DFT results

Compound; Symmetry; Case; Functional; Remark; Result; expt.
orthorhombic HfSiO4 (hafnium silicate); No. 65; 3 GPa; PBEsol; doubtful; theoretical band gap 1.7 eV; HfSiO4 (amorphous) at ambient pressure: band gap = 6.0 eV
orthorhombic TiCoCu2; No. 47; +0.75% [100] uniaxial strain; PBE; -; volume 13 Å³/atom; -
tetragonal TiCo2Al2; No. 107; +1% [100] uniaxial strain; PBEsol; -; volume 12 Å³/atom; -
Ruddlesden-Popper Sr2ZrO4; -; -0.8% [001] uniaxial strain; PET-OMAD-S (machine-learned potential); -; volume 15 Å³/atom; -
hexagonal Sc2AlPAs2; No. 187; -; PBEsol; doubtful: the gap is so narrow that the bands may be inverted; electron effective mass 0.17 m_e; -
In5PAs4; I-4; -1% biaxial strain in the (001) plane; SevenNet-0 (machine-learned potential); without LO-TO splitting; highest zone-center phonon 284 cm-1; -
orthorhombic Fe2CoNi; No. 38; -; PBEsol; -; magnetic moment 1.9 μB/atom; -
MnFeBr6; R3; +2.4% biaxial strain in the (0001) plane; rev-vdW-DF2; -; magnetic moment 0.1 μB/atom; -
orthorhombic Co3Ni2Si10; No. 71; -; PET-OMat-S (machine-learned potential); -; "shear modulus (Hill average) 52.51 GPa; Young's modulus (Hill average) 141.4 GPa; Poisson's ratio (Hill average) 0.346; longitudinal speed of sound in a polycrystal 6.725 km/s; transverse speed of sound in a polycrystal 3.262 km/s; elastic Debye temperature 465.3 K"; -
Ga2SeTe2; -; 2D form; PBE; -; lowest optical phonon at the zone centre (negative if imaginary) -43.21 cm⁻¹; -
tetragonal DyBi2O4I; No. 123; -; PBE; -; formation energy -1.9 eV/atom; -
rhombohedral CaFe2HfO6; No. 155; 3 GPa; PBE; -; "density of states within about 0.2 eV of the Fermi level 0.456 states/eV per atom; spin polarisation near the Fermi level -74.43 %; largest spin moment on one atom 2.555 μB"; -